DFT results

Calculations on Zr6CN3 (C2) with AM05 (remark: doubtful: it includes the strain energy of another functional's geometry) yield an energy of mixing from Zr3N2 and Zr3C2 in the Immm structure of -18.96 meV/atom.